{"compound": "KBaTiTaO6", "space_group": "R3m, no. 160", "method": "r²SCAN", "remark": "without LO-TO splitting", "highest optical phonon frequency at Γ [1/cm]": 848}
{"compound": "IrSBr", "space_group": "Pmmn, no. 59", "method": "r2SCAN+rVV10", "remark": "without LO-TO splitting", "highest optical phonon frequency at Γ [1/cm]": 439}